DFT results

When As$_2$Cd$_2$Mg (space group P4$_2$/nmc) is calculated with hybrid DFT (HSE06), the calculated direct band gap is 0.61 eV. We ran perturbation theory (r²SCAN) on GaInTe$_4$Tl$_2$ (space group P4/nbm) and found that its ε$_∞$ (AMSET input) is 11.5. We ran DFT (r2SCAN) on a (0001) slab of BNa$_3$Se$_3$ (space group P6$_3$/m) and found that its ionisation energy is 5.3 eV. When LiSr4CeCd4As7 (space group P63/mmc) is calculated with DFT (r2SCAN), the heat of formation is -1.0 eV/atom.